revTPSS gives MnFe2Pt (Pmm2, no. 25) (-3% uniaxial strain parallel to [010]) a magnetic moment per atom of 2.34 μB per atom.
DFT (r2SCAN) gives Mn2PI (Cm) a magnetic moment per atom of 0.00 μB per atom.
DFT-PBE gives Ga2AlN3 (P3m1, no. 156) (biaxially strained by +1.5% in the (0001) plane, cell otherwise fixed) a nearest-neighbor distance averaged over all atoms of 1.954 Å, a shortest center-to-vertex distance in the Ga coordination polyhedron of 1.975 Å and a longest Ga–neighbour distance in the first coordination sphere of 1.997 Å.
DFT-PBE predicts that CoTi2Al (R3m, no. 160) (remark: doubtful) has a density of states N(E) averaged over approximately E_F ± 0.2 eV of 1.009 states/eV per atom.
HSE06@PBE predicts that Sn4Ge4SeTe7 (Cm, no. 8) has a calculated E_g (direct) of 0.614 eV.
DFT (LDA) predicts that LiBeAs (P4/nmm, no. 129) (-1% uniaxial strain parallel to [100]) has a lowest ω_opt(Γ) (< 0 if imaginary) of 114.0 1/cm.
mBJ predicts that In2AlGaSe6 (P1) (on the lattice of In2AlGaS6) has a reciprocal of the direction-averaged inverse hole effective mass of 0.488 mₑ.
DFT-PBEsol predicts that a sheet of In5GaSe6 (-1.5% biaxial strain in its plane) has an electron band mass of 0.18 mₑ.
DFT-PBE predicts that Sr2ZrTiO6 (P4mm) has a calculated density of 5.015 g/cm³, a nearest-neighbor distance averaged over all atoms of 2.094 Å, an a of 5.696 Å, a c-axis lattice parameter of 4.187 Å and an avg. NN distance at the Sr site (4 neighbors) of 2.697 Å.
r2SCAN+rVV10 gives HfNI (R-3m) a lowest ω_opt(Γ) (< 0 if imaginary) of 64.48 1/cm.
rev-vdW-DF2 gives NaFeH4 (Cmmm, no. 65) a magnetic moment per atom of 0.29 μB per atom.
optB86b-vdW gives HfZr2O6 (P-3m1, no. 164) (under 4 GPa) an electron band mass of 0.89 mₑ.
DFT (r2SCAN) predicts that Al4Bi2AsSb (P-42m, no. 111) has a bulk modulus B_0 of 54 GPa.
DFT (r2SCAN) predicts that In4SiO8 (C2/m, no. 12) (under 4.5 GPa) has a longest Si–neighbour distance in the first coordination sphere of 1.696 Å and a relative change in volume ΔV/V_0 of -5.470 %.
PBE+D3(BJ) gives ordered Zn0.25Cd0.75Te (P-43m, no. 215) a lowest ω_opt(Γ) (< 0 if imaginary) of 29.58 1/cm.
PBE+U gives Sr4Fe6TeO16 (Fmm2, no. 42) a formation energy per atom of -2.13 eV/atom.
PBE+D3(BJ) gives W3MoS4Se4 (Pm) (+1.5% uniaxial strain along [010], other dimensions held) (remark: doubtful) an electron band mass of 0.68 mₑ.
DFT-PBEsol predicts that NaAuBr2 (R-3m, no. 166) has a volume of 24.4 Å^3/atom.
GFN1-xTB (tight binding) gives Mo4SSe7 (P3m1) (-3.6% biaxial strain in the (0001) plane) (remark: doubtful: it relaxed to a cell whose proportions differ from the given one's by over 8%) a calculated energy gap of 0.86 eV.
SCAN predicts that GaInAsSb (P3m1, no. 156) (remark: doubtful: it includes the strain energy of another functional's geometry) has a formation energy per atom of -0.23 eV/atom.
DFT-PBE predicts that Zr3Si5C8 (P-4, no. 81) (ε_biax = +1.5% in the (100) plane) has an electron band mass of 0.47 mₑ.
When GaAs (F-43m) is measured, the band gap is 1.35 eV (direct). hybrid DFT (HSE06) gives wurtzite GaAs (P63mc, no. 186) a calculated E_g (direct) of 1.406 eV.
DFT (r2SCAN) predicts that Sr2H2ClBr (P4mm, no. 99) ([110], [001] shear strain component = +6.75%) has a calculated energy gap of 4.35 eV.
PW91 gives a sheet of Ga2Te2ClI (remark: doubtful) a conduction band minimum below the vacuum level of 4.01 eV.
DFT-PBE gives SrNbRu2Si2 (P4mm) a density of states N(E) averaged over approximately E_F ± 0.2 eV of 0.801 states/eV per atom.
MACE-MPA-0+D3(BJ) (machine-learned potential) gives BaPbHfZrO6 (Pmmm, no. 47) (+2% uniaxial strain parallel to [010]) a volume of 14.8 Å^3/atom.
DFT-PBEsol predicts that ordered Sn0.75Si0.25O2 (P2/m, no. 10) has an electron band mass of 0.22 mₑ.
DFT (r2SCAN) predicts that HfGeO4 (I41/a, no. 88) (+0.75% uniaxial strain parallel to [110]) has a strain-induced change in total energy of 0.547 meV atom⁻¹ and a uniaxial stress (tension positive) of 2.274 GPa.
DFT-PBEsol gives Cr2AlAs (P21, no. 4) (ε_biax = -3% in the (100) plane) a volume of 12.5 Å^3/atom.
DFT-PBEsol predicts that a sheet of Bi3SbTe6 has a calculated energy gap of 0.82 eV.
PET-OMat-S+D3(BJ) (machine-learned potential) predicts that In2Ga5AlN8 (Cm, no. 8) (ε_biax = +3% in the (100) plane) has a strain-induced change in total energy of 22.84 meV atom⁻¹ and an average of the two in-plane principal stresses (tension taken as positive) of 9.441 GPa.
DFT-PBEsol predicts that GaAlBN3 (P3m1, no. 156) has an electron band mass of 0.40 mₑ.